Calculated properties

At the DD-RSH-CAM level, F$_{Se}$ in Ga$_7$Se$_{10}$ (#155) (crystallographic site 9d, x/a = 0.59, y/b = 0, z/c = 0) (remark: further charges may be stable) shows a transition level above valence band (+1/-1) of 1.77 eV and a transition level below conduction band (+1/-1) of 1.23 eV.
According to r2SCAN with HSE06 band edges, O vacancy in Zn2MoO4(TeO3) (P21) (site 2a at 0.25 0.99 0.05) has a transition level above valence band (+2/0) of 2.70 eV and a transition level below conduction band (+2/0) of 2.10 eV.
At the DD-RSH-CAM level, V$_{Te}$ in AgMg$_2$AlTe$_4$ (#121) shows a transition level above valence band (+2/0) of 1.29 eV, a transition level below conduction band (+2/0) of 1.92 eV, a transition level above valence band (0/-1) of 2.24 eV, a transition level below conduction band (0/-1) of 0.97 eV, a transition level above valence band (-1/-2) of 2.75 eV and a transition level below conduction band (-1/-2) of 0.46 eV.
At the HSE06 level, the Sn$_{In}$-F$_{i}$ associate in InGaZnO$_4$ (#10) (ordered alloy phase) (remark: Sn_In–F_i(+1) is lower with its parts further apart; the host may rearrange around Sn_In–F_i(+1); Sn_In–F_i(0) is lower with its parts further apart; Sn_In–F_i can rearrange into a lower defect) shows a transition level above valence band (+1/0) of 0.48 eV and a transition level below conduction band (+1/0) of 2.51 eV.
According to r2SCAN with HSE06 band edges, F$_{O}$ in RbH$_2$PO$_3$ (#14) (4e site (0.45, 0.51, 0.85)) (remark: further charges may be stable) has a transition level above valence band (+1/-1) of 4.84 eV and a transition level below conduction band (+1/-1) of 3.26 eV.
At the HSE06 level, P$_{Ge}$ in Al$_6$Ge$_5$ (#167) (crystallographic site 12c, frac. coords. [0, 0, 0.14]) shows a transition level above valence band (+1/0) of 0.83 eV and a transition level below conduction band (+1/0) of 0.00 eV.
At the DD-RSH-CAM level, Li$_{Hg}$ in HgGa$_4$As$_4$Se (#160) shows a transition level above valence band (0/-1) of 0.02 eV and a transition level below conduction band (0/-1) of 1.13 eV.
According to HSE06, W$_{Sc}$ in ScWN$_3$ (#11) has a transition level above valence band (+3/+2) of 1.54 eV, a transition level below conduction band (+3/+2) of 1.04 eV, a transition level above valence band (+2/+1) of 1.71 eV, a transition level below conduction band (+2/+1) of 0.88 eV, a transition level above valence band (+1/-1) of 2.20 eV and a transition level below conduction band (+1/-1) of 0.38 eV.
According to HSE06, In$_{Zn}$ in ZnBr$_2$ (#142) has a transition level above valence band (+1/0) of 2.91 eV, a transition level below conduction band (+1/0) of 1.60 eV, a transition level above valence band (0/-1) of 3.21 eV and a transition level below conduction band (0/-1) of 1.30 eV.
At the HSE06 level, N on O's site in KGeO(PO4) (Pna21) (site 4a at 0.11 0.81 0.53) shows a transition level above valence band (0/-1) of 2.41 eV and a transition level below conduction band (0/-1) of 3.23 eV.
According to HSE06, Ge on Al's site next to a vacancy of N in wurtzite AlN (P63mc) has a transition level above valence band (0/-2) of 4.72 eV and a transition level below conduction band (0/-2) of 0.88 eV.
According to HSE06, N on O's site in CaBi6V4O20 (P-1) (site 2i at 0.06 0.81 0.42) has a transition level above valence band (+3/+2) of 0.72 eV and a transition level below conduction band (+3/+2) of 3.26 eV.